Simulation summary

Calculations on LiNiVO4 (P4_322) with HSE (remark: the magnetic order is undecided) yield a largest local moment of 1.70 μ_B, a saturation magnetisation μ_0M_s of 0.00 T and an energy of the lowest non-ferromagnetic order relative to the ferromagnetic state of 0.0 meV per magnetic atom.